Within DFT-HSE06, LuSr2SbO6 [Fm-3m, no. 225] is found to have a theoretical direct gap Eg^dir of 5.43 eV. SnBrF3 [P4/mmm] was studied in DFT-HSE06, where its theoretical band gap equals 2.05 eV.